Simulation summary

When NaSrLaF6 [P3] is calculated with DD-r2SCANH with spin-orbit coupling, the computed band gap is 12.6 eV.